Si substituting for Al at the Σ5 (310)[001] symmetric tilt grain boundary in CsCl-type NiAl, 1.29 solute atoms per nm²; r²SCAN (remark: not checked against measurements); segregation energy from the same sort of site in bulk NiAl (negative if bound) at the most stable site -0.26 eV